Calculated properties

Crystal, Symmetry, System, Method, Result, measured
Ag4In4(TeO4)(SeO4)7, Cm, -, r²SCANh, magnetic moment per atom 0.00 μB per atom, -
CdSnO3, Pnma, -, "the study of doping limits (r²SCAN, against HSE06's band edges)", n-type doping limit (E_CBM − E_F) -1.39 eV; E_pin(p-type) − E_VBM 1.68 eV, -
CuAu-I ordered InGaAs2, P-4m2, -, hybrid DFT (HSE06), theoretical electronic band gap 0.71 eV, "Ga0.5In0.5As (alloy, F-43m): band gap 0.72 eV (polycrystal, 300 K, direct, n = 5e16 to 2.5e18 cm-3, photoconductivity)"
Ho2Pt9Ge3, C2/c, "neutral vacancy on the holmium sublattice, Ho-rich conditions", DFT (r2SCAN), energy of formation 4.94 eV, -